detailed balance with unit sticking on RPBE//rev-vdW-DF2 gives SiBr2 bound to the silicon-terminated (10-11) face of hexagonal-phase MoSi2 (remark: the same calculation in rev-vdW-DF2 missed its lab check on binding energies; some starts fell apart, so it may be short-lived) a log10 of the desorption rate constant in s⁻¹ (200 °C) of 1.3, a log10 of the desorption rate constant in s⁻¹ (300 °C) of 4.1 and a log10 of the desorption rate constant in s⁻¹ (400 °C) of 5.9.
r2SCAN molecular dynamics predicts that a recoiling Ge atom in Ge (space group Fd-3m) (bonded to 4 Ge, 144-atom cell at 0 K, kicked along [-1 0.19 0], 47° from pointing at a bonded neighbour, on a line that passes 1.5 Å from the Ge atom 4.5 Å ahead, one trajectory after a recoil of 20.6 eV) has a kinetic energy of the struck atom (at 663.52 fs) of 0.10 eV.
rev-vdW-DF2 on r2SCAN+rVV10 geometries predicts that the reaction Hf-O + H2O → Hf-OH + H-O of one molecule with one Hf-O bond in amorphous phase of HfO2 (one bond chosen as representative, 2.48 Å long, coordination 7 O at the attacked Hf and 3 Hf at the leaving O, angles to the bond at that O 96° and 138°) (remark: not checked against measurements; a learned potential made the glass; other bonds change too; the search is unsure in glasses with a metal; includes a lasting rearrangement of the glass) has an energy of the molecule beside the bond before it reacts (relative to the free gas and the empty glass) of 2.95 eV.
RPBE predicts that Ag on Ir's site next to a vacancy of Ir in fcc Ir (space group Fm-3m) (in the lowest form on its migration path) (remark: the same calculation in PBEsol missed its lab check) has a relaxation volume of -2.5 Å³.
rev-vdW-DF2 gives Cl loss from adsorbed MoO(OH)Cl2 to give MoO(OH)Cl* and Cl* on β-Mo2N(001) with Mo/N termination (remark: this method puts whole depositions too far uphill) a reaction energy (each species adsorbed separately) of 0.18 eV.
HSE06 on r2SCAN geometries gives an O atom (bonded to 3 In; 3.31 Å from the defect) at an O vacancy holding two H (charge +2; as one H on metal and a hydroxyl; the missing O was bonded to 2 In and 2 Zn; nearest metals Zn at 1.9 Å, In at 2.2 Å, In at 2.2 Å, Zn at 2.6 Å and Zn at 3.5 Å) in amorphous In-Ga-Zn oxide (In:Ga:Zn = 2:1:1) (remark: such values missed their lab check; a learned potential made the glass) a quadrupole coupling C_Q of ¹⁷O of 4.19 MHz.
r2SCAN+rVV10 gives (0001)-oriented wurtzite Al0.67Sc0.33N between shorted (111)-oriented aluminum electrodes (8 cation planes thick, ordered alloy with zigzag chains of the rarer cation, fcc Al strained to fit the film, abrupt single-domain model, with 1/3 H added for each outermost cation at its top interface, polarized toward the top interface, at the interface that the polarization points away from) (remark: not checked against measurements; an electrode reconstructed) an areal density of contacts from the film's N to the electrode's Al of 10.9 per nm², a shortest length of contacts from the film's N to the electrode's Al of 1.92 Å, a mean length of contacts from the film's N to the electrode's Al of 1.95 Å, an areal density of contacts from the film's Sc to the electrode's Al of 14.5 per nm², a shortest length of contacts from the film's Sc to the electrode's Al of 2.94 Å and a mean length of contacts from the film's Sc to the electrode's Al of 3.24 Å.
DFT-r2SCAN gives an O atom (bonded to 1 In, 1 Ga and 1 Zn; 2.99 Å from the defect) at an O vacancy (charge 0; the missing O was bonded to 2 In, 1 Ga and 1 Zn; nearest metals Ga at 1.5 Å, Zn at 1.8 Å, In at 2.0 Å, In at 2.5 Å and Zn at 3.3 Å) in amorphous InGaZnO4 cooled from the melt at 3 K/ps (remark: not checked against measurements; a learned potential made the glass; with the core hole its sign may differ) an initial-state O 1s binding-energy shift (relative to its element's mean in the defect-free film) of -0.17 eV and an initial-state O 1s binding-energy shift (relative to the same atom without the defect) of 0.05 eV.
r2SCAN+rVV10 gives rock salt Zn0.67Mg0.33O with Sr on 8.33% of the cation sites (stress-free, one quasi-random Zn28Mg16Sr4O48 cell) a mean Bader charge of Zn of 1.31 e, a mean Bader charge of Mg of 1.75 e, a mean Bader charge of Sr of 1.50 e and a mean Bader charge of O of -1.47 e.
ωB97M-V//r2SCAN+rVV10 predicts that the etch reaction LaCl3(s) + 3 Hhfac(g) → La(hfac)3(g) + 3 HCl(g) of bulk LaCl3 crystal (space group P63/m) (remark: only r2SCAN+rVV10 has a lab check's verdict) has an overall reaction energy per atom removed of 2.21 eV.
r2SCAN+rVV10//rev-vdW-DF2 predicts that the reaction Cu(acac)2* → Cu(acac)* + acac* on Al-terminated θ-CuAl2(001) precovered with 1.6 CH3CH(CH2)CH3 per nm² (1.83 nm² cell, acac: acetylacetonate) (remark: the same calculation in rev-vdW-DF2 missed its lab check on clean surfaces' barriers; the surface itself rearranges; counts from the reactant's rearranged layer; no saddle, as the path falls straight to the products) has an energy of the proposed path's top relative to the gas-phase reactant of -4.48 eV.
DD-r2SCAN gives substitutional manganese on the zirconium site (MnZr) in monoclinic zirconia (space group #14) (lowest-energy structure taken separately for each charge) (remark: not checked against measurements) a transition level above valence band (0/-1) of 2.26 eV, a pressure coefficient of the transition level's height above the valence band (0/-1) of 35 meV/GPa and a pressure coefficient of the transition level's depth below the conduction band (0/-1) of -33 meV/GPa.
PBEsol (partly with r2SCAN force constants) + T-matrix and Boltzmann transport predicts that Li on Si's site in β-Si3N4 (space group P63/m) (charge -3, no free-carrier scattering, 1e20 defects/cm³, averaged over directions) (remark: the same calculation in r2SCAN missed its lab check on dopants that give free carriers; the defect's scattering is probably a little low; this method makes the pure crystal's conductivity far too high) has a lattice thermal conductivity at 200 K of 120 W/(m K), a lattice thermal conductivity at 400 K of 65.0 W/(m K) and a lattice thermal conductivity at 600 K of 45.6 W/(m K).
harmonic transition-state theory on optB88-vdW//rev-vdW-DF2 predicts that *CH3NC(CH3)(O)NCH3 → *CH3NC(CH3)(O)NCH2 + *H over Co(0001) (remark: the same calculation in rev-vdW-DF2 missed its lab check on barriers) has a log10 of the forward rate constant in s⁻¹ (200 °C) of 7.8, a log10 of the forward rate constant in s⁻¹ (300 °C) of 8.8, a log10 of the forward rate constant in s⁻¹ (400 °C) of 9.4 and a log10 of the backward rate constant in s⁻¹ (300 °C, per site at unit coverages) of 7.4.
r2SCAN+rVV10 predicts that a C atom (in a molecule with no bond to the surface; bonded to 3 H and C; one of 2 alike) of intact adsorbed SiMe3(NEt2) on α-cristobalite SiO2 (101) with silanol number αOH = 4.9 nm⁻² (single silanols) (adsorbed at a surface density of 0.61 × 10¹⁴ per cm²) has a bond length C-H of 1.09 Å, a bond length C-C of 1.52 Å and a height above the adsorbate-free surface's top heavy atom of 2.6 Å.
binary-encounter-Bethe (BEB) theory on Hartree-Fock orbitals with an ωB97M-V threshold gives gaseous AlMe3(PMe3) (name: trimethyl(trimethylphosphine)aluminium) (remark: not checked against measurements) a total electron-impact ionization cross section at 10 eV of 0.492 Å², a total electron-impact ionization cross section at 12 eV of 1.60 Å², a total electron-impact ionization cross section at 15 eV of 3.92 Å², a total electron-impact ionization cross section at 20 eV of 9.64 Å², a total electron-impact ionization cross section at 30 eV of 17.7 Å² and a total electron-impact ionization cross section at 50 eV of 23.9 Å².
r2SCAN-D4//ωB97X-D3(BJ) gives the gas-phase dissociative ionization e⁻ + SO2F2 → SOF2 + O⁺ + 2 e⁻ (remark: not checked against measurements) a thermochemical threshold energy at 0 K of 17.99 eV.
ωB97X-D3(BJ) predicts that gaseous Ni(CO)2(PF3) (name: dicarbonyl(trifluorophosphine)nickel) has a Hirshfeld charge on the Ni atom of -0.07 e, a Hirshfeld charge on each carbonyl ligand of 0.01 e and a Hirshfeld charge on the trifluorophosphine ligand of 0.06 e.
ωB97M-V//PBE0-D3(BJ) gives gaseous Mn(CO)5 a ground-state spin multiplicity of 2.
HSE06 on r2SCAN+rVV10 geometries gives perovskite SrTiO3 with 4 Ca for Sr in 8 formula units (one quasi-random cell, (001) film at +1% biaxial strain, space group Pm) (remark: not checked against measurements; for one orientation of the dopants) a calculated band gap of 3.67 eV.
rev-vdW-DF2 predicts that the band of the twist of CH2 bonded to C and Si (mixed with the rock of CH3 bonded to C; the higher in wavenumber of 2 such; one mode per cell) at the reacting site after the step Si-H* + Si(nPr)(OMe)3 → Si-Si(nPr)(OMe)2* + MeOH on Si(100)-(2×1), with one H on each dimer atom (1.2 nm² cell) (remark: the product may have lower forms) has a harmonic wavenumber of 1189 cm-1.
ωB97X-D3(BJ) predicts that the transition state for the gas-phase silylation reaction CuI + Si2H6 → Cu(SiH3) + SiH3I (along the singlet reaction coordinate) has a Si-I distance (forming bond) of 2.89 Å and a Si-I Mayer bond order (forming bond) of 0.45.
r2SCAN+rVV10 predicts that SiCl4 on an otherwise clean Mo(110) surface (molecularly adsorbed at 0.89 per nm²) (remark: at best metastable, as a reacted form is lower in r2SCAN+rVV10) has a deformation energy of the surface of 0.08 eV, a deformation energy of the adsorbate of 0.02 eV, an interaction energy of the deformed adsorbate and surface of -0.87 eV, a nonlocal dispersion term of the adsorption energy of -0.53 eV, a zero-point energy change on adsorption of 0.01 eV and a highest harmonic wavenumber of the adsorbate of 599 cm-1.
DFT-r2SCAN gives a single Cu impurity atom in a bond-switched amorphous SiO2 network at ordinary density (charge state +1, averaged over cells) (remark: the glass is a bond-switching model) a Bader charge of Cu (at the start of migration) of 0.75 e, a net spin moment (at the start of migration) of 0 μB, a distance from Cu to its nearest atom (at the start of migration) of 1.92 Å and a strain energy of the glass (at the start of migration) of 0.54 eV.